First-principles data

IrAl2O6 (P42/mnm) by OFR2 -> density of states within about 0.4 eV of the Fermi level 0.417 states/eV per atom
monoclinic Sc6InS4 (P21/m) by BEEF-vdW -> density of states within about 0.4 eV of the Fermi level 0.612 states/eV per atom
trigonal Zr3SSe3Te2 (P3m1) by rev-vdW-DF2 -> density of states within about 0.4 eV of the Fermi level 0.261 states/eV per atom
rhombohedral HfTi4C2N3 (R3m) by HISS -> density of states within about 0.4 eV of the Fermi level 0.258 states/eV per atom
cubic LaYZnAl (F-43m), hafnium incorporated on the lanthanum sublattice, 1-in-8 replacement by rev-vdW-DF2 -> density of states within about 0.4 eV of the Fermi level 0.739 states/eV per atom
orthorhombic V6W5Mo (Immm) by HSE -> density of states within about 0.4 eV of the Fermi level 0.739 states/eV per atom
hexagonal Hf3Zr3GaBi2 (P-62m), neutral bismuth vacancy, supercell size: 27 atoms by HSEsol -> density of states within about 0.4 eV of the Fermi level 0.469 states/eV per atom
NbPd12Al3 (P4/mmm), Zn substituting for Pd (site 2 of 5), 4.17% Zn by vdW-DF-C09 -> density of states within about 0.4 eV of the Fermi level 0.379 states/eV per atom
TaMoS2Te2 (P3m1), As substituting for S (site 2 of 4), 1 in 12 by r2SCAN+rVV10 -> density of states within about 0.4 eV of the Fermi level 0.441 states/eV per atom, spin polarisation near the Fermi level -8.29 %, net spin moment of the cell 4.61 μB, largest spin moment on one atom 0.397 μB
trigonal La3CoAl3Sn2 (P31m) by LDA -> density of states within about 0.4 eV of the Fermi level 0.557 states/eV per atom
trigonal ZrRh3Zn2 (P-3m1), vanadium incorporated on the zirconium sublattice, 1-in-6 replacement by HSE -> density of states within about 0.4 eV of the Fermi level 0.295 states/eV per atom
triclinic Zr2Ti2Se5Te3 (P1) by r2SCAN+D3(BJ) -> density of states within about 0.4 eV of the Fermi level 0.337 states/eV per atom
monoclinic Au5Ag4In6 (Cm) by vdW-DF-C09 -> density of states within about 0.4 eV of the Fermi level 0.351 states/eV per atom
cubic Hf4Zr4Ir4Co3Ni (P-43m) by r²SCAN (remark: not the ground state) -> density of states within about 0.4 eV of the Fermi level 0.605 states/eV per atom, spin polarisation near the Fermi level 17.41 %, largest spin moment on one atom 1.717 μB, energy of mixing from HfZrIrCo and HfZrIrNi in the F-43m structure 2.668 meV/atom
monoclinic FeCo4Pd3Pt3Cu (Pm) by r²SCAN -> density of states within about 0.4 eV of the Fermi level 0.713 states/eV per atom, spin polarisation near the Fermi level -59.49 %, largest spin moment on one atom 3.364 μB, energy of mixing from FeCo4Pt6Cu and FeCo4Pd6Cu in the Pmm2 structure -10.33 meV/atom
orthorhombic Rh5PtAl6 (Cmmm) by HSE12s -> density of states within about 0.4 eV of the Fermi level 0.230 states/eV per atom
orthorhombic Sc4Ga3Si (Pmm2), neutral scandium vacancy (next to 3 Ga and 4 Si), supercell size: 32 atoms by r2SCAN+SOC -> density of states within about 0.4 eV of the Fermi level 0.649 states/eV per atom
tetragonal TaNi14Ga (P4/mmm), neutral nickel vacancy (site 3 of 5), supercell size: 32 atoms by r²SCAN -> density of states within about 0.4 eV of the Fermi level 0.959 states/eV per atom, spin polarisation near the Fermi level -63.45 %, net spin moment of the cell 12.81 μB, largest spin moment on one atom 0.997 μB
γ-MoC, indium incorporated on the molybdenum sublattice, 1-in-18 replacement by GGA-PBEsol -> density of states within about 0.4 eV of the Fermi level 0.294 states/eV per atom
tetragonal ordered ZrIn0.5Al0.5 (P4/mmm), neutral zirconium vacancy, supercell size: 32 atoms by GGA-PBEsol (remark: doubtful: the average over energy may be far from the value at the Fermi level itself, and can even change the other way) -> density of states within about 0.4 eV of the Fermi level 0.680 states/eV per atom
sudovikovite (PtSe2) by rSCAN -> density of states within about 0.4 eV of the Fermi level 0.210 states/eV per atom
tetragonal Pt2PdAu9 (P4/mmm) by HSEsol -> density of states within about 0.4 eV of the Fermi level 0.278 states/eV per atom
rhombohedral Mn4Co8GaSi3 (R-3m), neutral cobalt vacancy (site 4 of 4), supercell size: 48 atoms by GGA-PBEsol -> density of states within about 0.4 eV of the Fermi level 0.441 states/eV per atom, spin polarisation near the Fermi level 73.67 %, net spin moment of the cell 54 μB, largest spin moment on one atom 2.933 μB
monoclinic PtAu3 (C2/m), neutral platinum vacancy, supercell size: 32 atoms by HISS -> density of states within about 0.4 eV of the Fermi level 0.205 states/eV per atom
trigonal IrSn (P-3m1) by r2SCAN+rVV10 -> density of states within about 0.4 eV of the Fermi level 0.387 states/eV per atom
hexagonal Hf4GaSnN2 (P-6m2), neutral antisite gallium on the hafnium sublattice (site 1 of 2), supercell size: 32 atoms by mBEEF -> density of states within about 0.4 eV of the Fermi level 0.360 states/eV per atom
triclinic Ag3Cu4 (P1), neutral silver vacancy (next to 5 Ag and 7 Cu), supercell size: 35 atoms by r2SCAN+rVV10+SOC -> density of states within about 0.4 eV of the Fermi level 0.287 states/eV per atom
Y6C3Se2 (C2/m), neutral B interstitial, 33-atom cell by HSEsol -> density of states within about 0.4 eV of the Fermi level 0.326 states/eV per atom
orthorhombic La2PdSi3 (Fmmm), neutral lanthanum vacancy (next to 4 Pd and 8 Si), supercell size: 24 atoms by HSE -> density of states within about 0.4 eV of the Fermi level 0.292 states/eV per atom
rhombohedral Zr2V3Ir (R-3m), tantalum incorporated on the vanadium sublattice, 1-in-12 replacement by TM -> density of states within about 0.4 eV of the Fermi level 0.837 states/eV per atom
2H-TaSe2 (P63/mmc), Zr substituting for Ta, 12.5% Zr by rVV10 (remark: doubtful: the cells may differ in a second way, such as a distortion that only some of them made, so their differences needn't come from the stated change) -> density of states within about 0.4 eV of the Fermi level 0.634 states/eV per atom
rhombohedral Sb (R-3m), substitutional gold, 1-in-32 replacement by BEEF-vdW -> density of states within about 0.4 eV of the Fermi level 0.297 states/eV per atom